DFT results

## B-doped Σ3 (111)[1-10] symmetric tilt grain boundary of fcc Cu, 0.66 nm² per solute atom
RPBE results
remark: the same calculation in r2SCAN missed its lab check
segregation energy from an interstitial site in bulk Cu (negative if bound) (most stable site): 0.01 eV